Computed values

Si0.5Ge0.5(100), with OH on each dimer's Si and H on its Ge, on alternate sides of the row, etch step (*Ge)2(*GeH)Si(OH) + H2O(g) → (*Ge)2Si(OH)2 + *GeH2 (H2O breaking the Si-Ge dimer bond), at the Si that starts bonded to O at 1.66, Ge at 2.39, Ge at 2.39 and Ge at 2.46 Å, whose 2.46 Å bond breaks, 1.22 nm² cell by r2SCAN+rVV10 (remark: one random arrangement of the alloy) => r(Si–O) (newly formed bond, product) 1.64 Å, r(Ge–H) (newly formed bond, product) 1.52 Å